DFT results

Q: What does mBEEF give for Y2HfTiN2O4 (C2) (remark: doubtful: the cell and its end members may not have kept one structure)?
A: The mixing energy relative to YTiNO2 and YHfNO2 in the I212121 structure is 5.701 meV per atom.